Q: What does HSEsol give for monoclinic In₂MnNiO₆ (010) (P2₁/c, No. 14) (d_slab = 8.0 Å)?
A: The theoretical band gap is 2.49 eV.